geikielite (MgTiO3) [R-3], Rh(Ti) center, 1 in every 8 substituted by hybrid DFT (HSE06) (remark: doubtful: it includes the strain energy of another functional's geometry) → energy of substitution 8.11 eV
Pt2SSe2Te [Cm], P(S) center (site 1 of 2), 1 in every 6 substituted by HSE06+D3(BJ) (remark: doubtful: it includes the strain energy of another functional's geometry) → energy of substitution 0.26 eV
Sr3Ag9In2 [C2/m], Al(In) center, 1 in every 4 substituted by DFT (r2SCAN) → energy of substitution 0.39 eV
Mo5Sb4 [I4/m], Pb(Sb) center, 1 in every 12 substituted by hybrid DFT (HSE06) (remark: doubtful: it includes the strain energy of another functional's geometry) → energy of substitution 1.04 eV
rhombohedral Al4C3, Ir(Al) center (4-fold site), 1 in every 36 substituted by TM (remark: doubtful: it includes the strain energy of another functional's geometry) → energy of substitution 4.09 eV
Sr2Rh4BiSb3 [C222], Sn substituting for Sb (5-fold site), 1 in 9 by AM05 (remark: doubtful: it includes the strain energy of another functional's geometry) → energy of substitution 0.29 eV
Ga5Al3P3As5 [P3m1], Si substituting for Ga (site 1 of 5), 1 in 15 by r2SCAN+D3(BJ) → energy of substitution 1.73 eV
wolframite-type ZnWO4, Fe(Zn) center, 1 in every 4 substituted by hybrid DFT (HSE06) → energy of substitution -0.26 eV
Fr2PtH2 [I4/mmm], Rh(Pt) center, 1 in every 5 substituted by hybrid DFT (HSE06) (remark: doubtful: it includes the strain energy of another functional's geometry) → energy of substitution 1.65 eV
Sr2SnO4 [P42/ncm], Cr(Sn) center, 1 in every 4 substituted by DFT (r2SCAN) → energy of substitution -0.82 eV
Ti2Rh2CoCuAl2 [P-4m2], Ni substituting for Co, 1 in 4 by DFT (r2SCAN) → energy of substitution 0.18 eV
4H-Ag [P63/mmc], Lu substituting for Ag (site 2 of 2), 1 in 36 by DFT (r2SCAN) (remark: doubtful) → energy of substitution -0.73 eV
BaTeO4 [P21/c], Se(O) center (site 3 of 4), 1 in every 32 substituted by DFT (PBEsol) (remark: doubtful: the cell isn't fully relaxed) → energy of substitution 3.16 eV
CeMo6S8 [R-3], Cr(Mo) center, 1 in every 12 substituted by r2SCAN-L (remark: doubtful: it includes the strain energy of another functional's geometry) → energy of substitution 0.42 eV
PtBiSe [P213], Pb(Bi) center, 1 in every 8 substituted by rev-vdW-DF2 (remark: doubtful: it includes the strain energy of another functional's geometry) → energy of substitution -0.06 eV
TaCo2Al [Fm-3m], Ca substituting for Ta, 1 in 8 by DFT (r2SCAN) → energy of substitution 2.46 eV